La2YScS6 in P21/c, No. 14, mobile holes (h⁺); HSE06+SOC; Seebeck coefficient at 900 K (doping 1e+18 per cm³) 636 μV/K; Seebeck coefficient at 900 K (doping 1e+19 per cm³) 438 μV/K; Seebeck coefficient at 900 K (doping 1e+20 per cm³) 251 μV/K; Seebeck coefficient at 900 K (doping 1e+21 per cm³) 107 μV/K
CaP in P-62m, No. 189, electron transport; HSE06+SOC; Seebeck coefficient at 900 K (doping 1e+18 per cm³) -632 μV/K; Seebeck coefficient at 900 K (doping 1e+19 per cm³) -485 μV/K; Seebeck coefficient at 900 K (doping 1e+20 per cm³) -297 μV/K; Seebeck coefficient at 900 K (doping 1e+21 per cm³) -143 μV/K